Calculated properties

Crystal, Space group, Case, Method, Remark, Result
gallium(III) arsenide, F-43m, "isotropic in-plane tensile strain, (110) orientation, out-of-plane lattice spacing optimized", r²SCAN, -, in-plane normal stress along [001] at maximum stress (tension positive) 12.7 GPa; in-plane normal stress perpendicular to [001] at maximum stress (tension positive) 12.6 GPa; min. Ga-As distance at max. stress (neighbors defined at zero strain) 2.54 Å; max. Ga-As interatomic distance at max. stress (zero-strain neighbor list) 2.84 Å
lithium tantalate, R3c, "LiNbO3 prototype, uniaxial deformation normal to the (10-10) plane, zero transverse strain", r²SCAN, -, in-plane normal stress along [-12-10] at maximum stress (tension positive) 2.32 GPa; in-plane normal stress perpendicular to [-12-10] at maximum stress (tension positive) 3.75 GPa; min. Li-O distance at max. stress (neighbors defined at zero strain) 2.08 Å; max. Li-O interatomic distance at max. stress (zero-strain neighbor list) 2.46 Å; min. Ta-O distance at max. stress (neighbors defined at zero strain) 1.86 Å; max. Ta-O interatomic distance at max. stress (zero-strain neighbor list) 2.31 Å
metallic rhodium, Fm-3m, "uniaxial deformation normal to the (100) planes, Poisson effect suppressed", r²SCAN, "run without spin, though a magnetic state lies lower at the highest stress; past the first instability in r2SCAN", in-plane normal stress along [010] at maximum stress (tension positive) 22.9 GPa; in-plane normal stress perpendicular to [010] at maximum stress (tension positive) 22.9 GPa; shortest Rh–Rh bond length at peak stress among bonds present in the unstrained crystal 2.69 Å; length of the longest original Rh–Rh bond at the stress maximum 3.03 Å
silicon, Fd-3m, "isotropic in-plane tensile strain, (100) orientation, out-of-plane lattice spacing optimized", r²SCAN, -, in-plane normal stress along [010] at maximum stress (tension positive) 17.0 GPa; in-plane normal stress perpendicular to [010] at maximum stress (tension positive) 17.0 GPa; shortest Si–Si bond length at peak stress among bonds present in the unstrained crystal 2.52 Å; length of the longest original Si–Si bond at the stress maximum 2.52 Å
ruthenium aluminide, Pm-3m, "uniaxial deformation normal to the (111) planes, Poisson effect suppressed", r²SCAN, "run without spin, though a magnetic state lies lower at the highest stress; past the first instability in r2SCAN", in-plane normal stress along [1-10] at maximum stress (tension positive) 22.7 GPa; in-plane normal stress perpendicular to [1-10] at maximum stress (tension positive) 22.7 GPa; min. Ru-Al distance at max. stress (neighbors defined at zero strain) 2.68 Å; max. Ru-Al interatomic distance at max. stress (zero-strain neighbor list) 3.36 Å; shortest Ru–Ru bond length at peak stress among bonds present in the unstrained crystal 3.31 Å; length of the longest original Ru–Ru bond at the stress maximum 3.31 Å
LN, R3c, "LiNbO3 prototype, uniaxial deformation normal to the (0001) plane, zero transverse strain", r²SCAN, past the first instability in r2SCAN, in-plane normal stress along [2-1-10] at maximum stress (tension positive) 4.83 GPa; in-plane normal stress perpendicular to [2-1-10] at maximum stress (tension positive) 4.83 GPa; min. Nb-O distance at max. stress (neighbors defined at zero strain) 1.85 Å; max. Nb-O interatomic distance at max. stress (zero-strain neighbor list) 2.41 Å; min. Li-O distance at max. stress (neighbors defined at zero strain) 2.12 Å; max. Li-O interatomic distance at max. stress (zero-strain neighbor list) 2.43 Å
tantalum mononitride, P-6m2, "WC-type, equibiaxial tensile strain in the (10-10) plane, relaxed along the plane normal", r²SCAN, -, in-plane normal stress along [-12-10] at maximum stress (tension positive) 45.2 GPa; in-plane normal stress perpendicular to [-12-10] at maximum stress (tension positive) 71.3 GPa; min. Ta-N distance at max. stress (neighbors defined at zero strain) 2.21 Å; max. Ta-N interatomic distance at max. stress (zero-strain neighbor list) 2.57 Å
Mo, Im-3m, "in uniaxial strain normal to (111), lateral lattice held", r²SCAN, past the first instability in r2SCAN, in-plane normal stress along [1-10] at maximum stress (tension positive) 30.4 GPa; in-plane normal stress perpendicular to [1-10] at maximum stress (tension positive) 30.4 GPa; shortest Mo–Mo bond length at peak stress among bonds present in the unstrained crystal 2.84 Å; length of the longest original Mo–Mo bond at the stress maximum 3.63 Å